Calculated properties

Q: What does r2SCAN+rVV10 give for Cs2KAu3Sb2 (R-3m)?
A: The magnetic moment is 0.00 Bohr magnetons per atom.

Task: estimate the r2SCAN result for CoThNaH6 (F-43m).
Answer: magnetic moment 0.00 Bohr magnetons per atom

Q: What does r2SCAN+U+rVV10 give for Co2OI2 (I4/mmm)?
A: The magnetic moment is 0.00 Bohr magnetons per atom.

Q: What does r2SCAN+rVV10 give for Zr2MgN (P-3m1)?
A: The magnetic moment is 0.00 Bohr magnetons per atom.